First-principles data

[PBEsol] Sc2Zr2O7 in C2/m, monoclinic, (110)-oriented surface, 10.6 Å thick (remark: doubtful: the reference from which the result counts may be unsound): surface energy γ = 0.79 J/m^2
[HSE06] Sc5Zn4Al in P4/mmm, (101) surface, 6.5 Å film (remark: doubtful: it includes the strain energy of another functional's geometry): surface energy γ = 1.56 J/m^2
[PET-OMat-S (machine-learned potential)] AuCu4 in Immm, orthorhombic, (010)-oriented surface, 5.3 Å thick: surface energy γ = 1.42 J/m^2; vs experimental value: Cu0.8Au0.2 (alloy): mean surface energy 1.16 J/m² (1123 K)
[PBEsol+SOC] HoH2O2Cl in P2_1/m, monoclinic, (010)-oriented surface, 3.6 Å thick: surface energy γ = 0.32 J/m^2
[r2SCAN] Cs2RbScF6 in Fm-3m, (110) surface, 13.2 Å film: surface energy γ = 0.30 J/m^2
[PET-OMAD-S (machine-learned potential)] Ta2Nb2C3 in R-3m, (11-20) surface, 7.8 Å film: surface energy γ = 3.38 J/m^2
[PBEsol] Co5Ni in P-62m, hexagonal, (10-10)-oriented surface, 14.8 Å thick: surface energy γ = 3.05 J/m^2
[HSE06] CuInSn in R-3m, rhombohedral, (11-20)-oriented surface, 8.9 Å thick (remark: doubtful: it includes the strain energy of another functional's geometry): surface energy γ = 0.57 J/m^2